Σ99 (557)[1-10] symmetric tilt grain boundary in diamond-cubic Ge
functional: DFT (r2SCAN)
remark: a lower structure may exist; may depend on the cell's size
shortest Ge-Ge distance: 2.38 Å